decomposition of surface-bound MoF4 to surface-bound MoF3 and fluorine adatom on Mo(111) | harmonic transition-state theory on RPBE//rev-vdW-DF2 (remark: no saddle, as the path falls straight to the products; a reactant or product has no intact minimum) | log10 of the backward rate constant in s⁻¹ (300 °C, per site at unit coverages) 2.4